formula; system; functional; center-to-ligand d_min(As–F) [Å]; longest As–F distance from the central atom to a ligand [Å]; smallest F–As–F valence angle [degrees]; ∠(F–As–F)_max [degrees]
gaseous AsF5; name: arsenic pentafluoride; ωB97X-D3(BJ); 1.683; 1.705; 90; 180